Within PET-MAD-S 1.6 (machine-learned potential), a neutral N interstitial in Ag3Sn in P63/mmc (24-atom cell, Sn-rich) is found to have a formation enthalpy of 2.41 eV.
The (001) surface of CoSeS in P213 (5.6 Å film) was studied in PBEsol+DMFT, where its calculated E_gap equals 0.00 eV.